Ta6Mo5Pt (Immm), (001) surface by RPBE (remark: on the Ta2MoPt side of (001), next to Mo and Ta) → dissociative chemisorption energy of CH4 with fragments on neighbouring sites at the RPBE level -0.55 eV
HfVAs (Pnma), (210) surface by RPBE (remark: on (210), next to Hf and V) → dissociative chemisorption energy of CH4 with fragments on neighbouring sites at the RPBE level -0.55 eV
tetragonal KTa2Nb2O6 (001) surface (P4/mmm, no. 123) by RPBE (remark: on the TaO2 side of (001), nearest to Ta) → dissociative chemisorption energy of CH4 with fragments on neighbouring sites at the RPBE level 1.39 eV
cubic PdAl2 (111) surface (Fm-3m, no. 225) by RPBE (remark: on (111), nearest to Al and Pd) → dissociative chemisorption energy of CH4 with fragments on neighbouring sites at the RPBE level 0.49 eV
orthorhombic HoRuGe (101) surface (Pnma, no. 62) by RPBE (remark: on (101), next to Ho and Ru) → dissociative chemisorption energy of CH4 with fragments on neighbouring sites at the RPBE level -0.08 eV